Computed values

Lu1 Na1 O2(001) surface (I41/amd, no. 141), slab thickness = 7.5 Å by PW91 (remark: doubtful: it includes the strain energy of another functional's geometry) => γ_surf 0.75 J/m^2
C1 Si3(11-20) surface (R3m, no. 160), slab thickness = 8.2 Å by PET-MAD-S 1.6 (machine-learned potential) => γ_surf 1.00 J/m^2
NiAl4 (I4/m), (110) surface, 8.6 Å film by MEAM (force field) => γ_surf 1.25 J/m^2
C2 Ti1 W1(10-10) surface (R-3m, no. 166), slab thickness = 3.5 Å by GGA-PBEsol (remark: doubtful: it includes the strain energy of another functional's geometry) => γ_surf 3.12 J/m^2